First-principles data

trigonal Y$_{5}$C$_{18}$P$_{4}$ (P321, No. 150) | r2SCAN+rVV10 | atomic volume 13 Å3/atom